Calculated properties

We ran r2SCAN on a neutral Al-on-B antisite (site 1 of 3) in AlBAs2 (P1) (24-atom cell) and found that its mean outward NN displacement Δr around the defect is 0.221 Å and its maximum displacement of a host atom from its unrelaxed position is 0.243 Å.